Computed values

Crystal; Space group; System; Theory; Remark; Fermi contact hyperfine constant of ⁷⁵As [MHz]; b(⁷⁵As) (anisotropic hf term, A∥ = a + 2b) [MHz]
zinc blende GaAs; F-43m; S_As–O_As pair, charge +1, spin 1/2, about Cs symmetry, nucleus: As with 4 Ga at 2.44 to 2.48 Å, 2.48 Å from the atom with the most spin, mean of 2 alike; r2SCAN on HSE06 geometries; "this charge is never the stable one; the isotropic part lacks core polarization; in a test radical the isotropic part was over 25% off the all-electron value"; 120; 28.8